First-principles data

| Crystal | Space group | Method | Calculated electronic band gap [eV] |
|---|---|---|---|
| Y<sub>3</sub>RhAl<sub>3</sub>Ge<sub>2</sub> | P-62m | HSE | 0.0 |
| Au<sub>2</sub>SnS<sub>2</sub>Se | Cmc2<sub>1</sub> | LDA | 1.4 |